First-principles data

Within transition-state theory on optB88-vdW//r²SCAN+rVV10, the reaction Ru(EtCp)(dmpd) → Ru(dmpd)* + EtCp* (Ru(EtCp)(dmpd) = (2,4-dimethylpentadienyl)(ethylcyclopentadienyl)ruthenium) at a full inhibitor layer of 3-hexyne (bound by hexyne → C6H9* + ½ H2; 2.7 per nm²) on pristine Cu(111) (1.48 nm² surface unit cell, gas-phase pressure of 10 Pa) (remark: not checked against measurements; a surface atom is drawn up, over an unknown barrier; from a constrained structure, not a true saddle; with estimated vibrations) is found to have a log10 of the rate constant from the adsorbed state in s⁻¹ at 250 °C of -15.7.

Within transition-state theory on rev-vdW-DF2//r²SCAN+rVV10, the reaction SiMe2(C2H4CF3)(NMe2) → C7H15F3NSi* + H* (by C-H scission, with the H going to the surface's N; SiMe2(C2H4CF3)(NMe2) = (dimethylamino)dimethyl(3,3,3-trifluoropropyl)silane) on clean (100) surface of TiN (1.16 nm² surface unit cell, gas-phase pressure of 10 Pa) (remark: this method missed its lab check on sticking probabilities; crowded by its periodic images; with estimated vibrations) is found to have a log10 of the rate constant from the adsorbed state in s⁻¹ at 250 °C of 3.1.

The reaction MoF6 → MoF6* (between the inhibitors) at a full inhibitor layer of ethanol (bound by EtOH → C2H5O* + ½ H2; 6.7 per nm²) on pristine W(110) (1.48 nm² surface unit cell, gas-phase pressure of 10 Pa) was studied in transition-state theory on optB88-vdW//r²SCAN+rVV10 (remark: not checked against measurements; from a constrained structure, not a true saddle; the adsorbed precursor is ionized, so this holds only at about one per cell; the top may be a constrained point on the way into the layer; with estimated vibrations), where its log10 of the rate constant from the adsorbed state in s⁻¹ at 400 °C equals 5.9.

Within transition-state theory on ωB97M-V//r²SCAN+rVV10, the reaction Mo(MeCp)(CO)2(NO) → Mo(MeCp)(CO)(NO)* + CO (Mo(MeCp)(CO)2(NO) = dicarbonyl(methylcyclopentadienyl)(nitrosyl)molybdenum) at a full inhibitor layer of bis(dimethylamino)dimethylsilane (bound by SiMe2(NMe2)2 + H* → SiC4H12N* + C2H7N; 2.1 per nm²), less one molecule per cell, on a-SiO₂ with an OH site density of 4.1 sites/nm² (1.45 nm² surface unit cell, gas-phase pressure of 10 Pa) (remark: not checked against measurements; one patch of a glass that a learned potential made; the reference layer relaxed to a lower form; the slab has a lower form; with estimated vibrations) is found to have a log10 of the rate constant from the adsorbed state in s⁻¹ at 250 °C of -4.9.

Within transition-state theory on HSE06-D3(BJ)//r²SCAN+rVV10, the reaction [C2H6N]* + Ru(tmm)(CO)3 → [C2H6N]Ru(tmm)(CO)2* + CO (Ru(tmm)(CO)3 = tricarbonyl(trimethylenemethane)ruthenium) at a full inhibitor layer of (dimethylamino)trimethylsilane (bound by SiMe3(NMe2) → SiC3H9* + C2H6N*; 0.8 per nm²) on bare amorphous HfO₂ surface (1.19 nm² surface unit cell, gas-phase pressure of 10 Pa) (remark: not checked against measurements; an unconfirmed saddle; one patch of a glass that a learned potential made; with estimated vibrations) is found to have a log10 of the rate constant from the adsorbed state in s⁻¹ at 250 °C of -9.8.

The reaction [C6H15O3Si]* + HfCp2Me2 → Me* + [C6H15O3Si]Hf(C5H5)2Me* (HfCp2Me2 = bis(cyclopentadienyl)dimethylhafnium) at a full inhibitor layer of trimethoxy(propyl)silane (bound by Si(nPr)(OMe)3 → SiC6H15O3* + ½ H2; 1.9 per nm²) on bare Ru(0001) (1.57 nm² cell, gas at 10 Pa) was studied in transition-state theory on optB88-vdW//r²SCAN+rVV10 (remark: not checked against measurements; an unconfirmed saddle; with estimated vibrations), where its log10 of the rate constant from the adsorbed state in s⁻¹ at 250 °C equals -0.8.